Au1 Ga1 Se2 in P1, triclinic was studied in rVV10, where its formation enthalpy equals -0.24 eV atom⁻¹. N3 Y4 in I4/mmm, tetragonal was studied in HSE06, where its formation enthalpy equals -1.52 eV atom⁻¹. Within PBEsol, As4 Mg3 P2 Sr3 in P-62m, hexagonal (remark: doubtful: the cells may differ in a second way, such as a distortion that only some of them made, so their differences needn't come from the stated change) is found to have a formation enthalpy of -0.74 eV atom⁻¹. Within MS-B86bl, Ga2 S3 Se1 Tl2 in Cm, monoclinic (remark: doubtful: it includes the strain energy of another functional's geometry) is found to have a formation enthalpy of -0.51 eV atom⁻¹. Na1 Pt2 Te3 in R-3m, rhombohedral was studied in PET-OMAD-S+D3(BJ) (machine-learned potential) (remark: doubtful: it relaxed to a cell whose proportions differ from the given one's by over 8%), where its formation enthalpy equals -0.38 eV atom⁻¹. Within r²SCAN+rVV10, Au1 K1 O1 in I4/mmm, tetragonal is found to have a formation enthalpy of -0.95 eV atom⁻¹. Within PET-OMat-S (machine-learned potential), Cu1 La1 Ni1 Si1 in P-6m2, hexagonal is found to have a formation enthalpy of -0.52 eV atom⁻¹. Within PET-OMat-S (machine-learned potential), Ag3 Ni5 in Cmmm, orthorhombic is found to have a formation enthalpy of 0.27 eV atom⁻¹. Within r²SCAN, Ba2 O6 Sn1 Ti1 in Fm-3m, cubic is found to have a formation enthalpy of -2.94 eV atom⁻¹. S2 Si3 Te1 Y6 in C2/m, monoclinic was studied in WC (remark: doubtful: it includes the strain energy of another functional's geometry), where its formation enthalpy equals -1.40 eV atom⁻¹. In5 Ti3 in Pmmm, orthorhombic was studied in MACE-MPA-0 (machine-learned potential), where its formation enthalpy equals -0.08 eV atom⁻¹. Pd1 Pt2 Y1 in P4/mmm, tetragonal was studied in MS2, where its formation enthalpy equals -0.93 eV atom⁻¹. Au2TiF6 in P-31m was studied in PBEsol, where its formation enthalpy equals -1.94 eV atom⁻¹. As2 Be2 Ge1 Sb2 Sn1 in C2, monoclinic was studied in PBEsol, where its formation enthalpy equals -0.02 eV atom⁻¹. Nb2 Ta3 W1 in Cmmm, orthorhombic was studied in HSE06, where its formation enthalpy equals -0.03 eV atom⁻¹. Within PET-OMAD-S (machine-learned potential), Cd1 Hg1 Se3 Zn1 in Imm2, orthorhombic is found to have a formation enthalpy of -0.47 eV atom⁻¹. Within LDA, La1 N4 Sr1 in C2, monoclinic (remark: doubtful: it includes the strain energy of another functional's geometry) is found to have a formation enthalpy of -1.04 eV atom⁻¹. Mo1 Rh5 in P-62m, hexagonal was studied in PET-OMAD-S (machine-learned potential), where its formation enthalpy equals -0.16 eV atom⁻¹. Ca1 O6 V2 in C2/m, monoclinic was studied in PBEsol, where its formation enthalpy equals -2.66 eV atom⁻¹. When it is measured, the formation enthalpy is -2329.3 kJ/mol (single crystal, 298 K). Within PET-MAD-S 1.6 (machine-learned potential), As3 Sc6 Se2 Te1 in C2/m, monoclinic is found to have a formation enthalpy of -1.67 eV atom⁻¹. Bi2 Sn1 Zn1 in R3m, rhombohedral was studied in r²SCAN+SOC, where its formation enthalpy equals 0.07 eV atom⁻¹. Within SevenNet-0 (machine-learned potential), Ca2 Si1 Te4 in I-42m, tetragonal is found to have a formation enthalpy of -0.77 eV atom⁻¹. Ba5 O1 Sb2 Se1 in P4/mmm, tetragonal was studied in WC (remark: doubtful: it includes the strain energy of another functional's geometry), where its formation enthalpy equals -1.61 eV atom⁻¹. Ag1 Au1 Ni10 in C2/m, monoclinic was studied in vdW-DF-cx (remark: doubtful: it includes the strain energy of another functional's geometry), where its formation enthalpy equals 0.11 eV atom⁻¹. Within PET-MAD-S 1.6 (machine-learned potential), Mo2 Si4 V1 Zr1 in Pmm2, orthorhombic is found to have a formation enthalpy of -0.22 eV atom⁻¹. Ag1 Al2 La1 Pt2 in Cccm, orthorhombic was studied in PBEsol, where its formation enthalpy equals -0.80 eV atom⁻¹. BaMoPO6 in P312 was studied in PBEsol (remark: not the ground state), where its formation enthalpy equals -2.32 eV atom⁻¹. Within HSE06, Ga5 P4 Sb1 in Cm, monoclinic is found to have a formation enthalpy of -0.43 eV atom⁻¹. Ag1 Sc1 Se2 in R3m, rhombohedral was studied in optB88-vdW, where its formation enthalpy equals -1.15 eV atom⁻¹. Within AM05, SrAs2Sc2O7 in R32 (remark: doubtful: it includes the strain energy of another functional's geometry) is found to have a formation enthalpy of -2.38 eV atom⁻¹. Within HSE06, Zr2WTi3 in R-3m is found to have a formation enthalpy of 0.16 eV atom⁻¹. Ag1 Sn1 Ti6 in P-6m2, hexagonal was studied in PBEsol, where its formation enthalpy equals -0.15 eV atom⁻¹.